DFT results

a-InGaZnO4 at a low density of 5.53 g/cm³, O atom (bonded to 3 In and 1 Zn; 2.98 Å from the defect) at an O vacancy (charge 0; the missing O was bonded to 3 In and 1 Ga; nearest metals In at 2.2 Å, Ga at 2.2 Å, In at 2.4 Å, In at 2.8 Å and In at 3.0 Å) | HSE06 on r²SCAN geometries (remark: such values missed their lab check; a learned potential made the glass) | electric quadrupole coupling constant C_Q of the O-17 nucleus 1.61 MHz